{"compound": "orthorhombic ZrTa5Mo6(001) surface", "space_group": "No. 71", "system": "film thickness 13.6 Å", "method": "r²SCAN+D3(BJ)+SOC", "near-Fermi-level density of states (DOS, window half-width ≈ 0.2 eV) [states/eV per atom]": 0.874}
{"compound": "PuGa3", "space_group": "R-3m", "system": "Sn substituting for Ga (site 2 of 2), 1 in 24", "method": "DFT-PBEsol", "lattice parameter along the a axis [Å]": 6.038, "c [Å]": 28.34, "mean dopant-site bond length (CN = 12) [Å]": 2.999, "change in average atomic volume [%]": 1.458}
{"compound": "La4LuScO9", "space_group": "Cm", "method": "RS-DDH", "theoretical maximum gap around the Fermi energy [eV]": 5.809, "theoretical electronic gap between occupied and empty levels [eV]": 5.809}
{"compound": "rhombohedral NbCo2Ni", "space_group": "No. 166", "method": "DFT-r2SCAN", "remark": "doubtful", "elastic stiffness c44 [GPa]": 105.2, "Hill-averaged Poisson ratio": 0.286, "polycrystalline P-wave velocity [km/s]": 6.341, "transverse acoustic velocity v_T in polycrystalline form [km/s]": 3.472, "Θ_D (elastic) [K]": 505.1}
{"compound": "monoclinic In3Ga2P2As3(010) surface", "space_group": "No. 8", "system": "film thickness 6.2 Å", "method": "DFT-HSE06", "conduction band minimum below the vacuum level [eV]": 4.44}
{"compound": "TaNbC", "space_group": "P3m1", "system": "(11-20) surface, 7.8 Å film", "method": "DFT-HSE06", "theoretical E_gap [eV]": 0.00}
{"compound": "tetragonal ordered Mg0.6Hg0.4Se", "space_group": "No. 119", "method": "PET-OMAD-S (machine-learned potential)", "bulk modulus K [GPa]": 47}
{"compound": "NaHgSe", "space_group": "C2/m", "system": "(010) surface, 5.4 Å film", "method": "DFT-HSE06", "surface formation energy [J/m2]": 0.19}